First-principles data

Compound	Space group	Method	m_h* (harmonic average over directions) [mₑ]	Arithmetic mean of the Voigt and Reuss shear moduli [GPa]	Polycrystalline Young's modulus (Hill) [GPa]	VRH Poisson's ratio	Aggregate compressional wave velocity V_P [km s⁻¹]
Hg₂CuBSe₂S₂	Pmn2₁, No. 31	r2SCAN meta-GGA	0.233	25.91	69.12	0.334	3.879